Simulation summary

a-HfO2 (6.7 OH/nm²), Ge atom (bonded to 4 Cl, and to 2 O of the surface) of intact adsorbed GeCl4, θ = 0.84 nm⁻²
functional: r2SCAN ΔSCF on r2SCAN+rVV10 geometries
remark: not checked against measurements; one small patch, and a learned potential made the glass; a 3p hole stands in for the 3d one; at best metastable, as a reacted form is lower
Ge 3d5/2 binding energy shift relative to Ge bonded to 4 Cl in gas-phase GeCl4: -2.92 eV
initial-state component of the Ge 3d5/2 binding energy shift with respect to Ge coordinated by 4 Cl atoms in gaseous GeCl4: -1.69 eV
final-state relaxation contribution to the Ge 3d5/2 chemical shift from germanium bonded to 4 chlorine atoms in the free GeCl4 molecule: -1.23 eV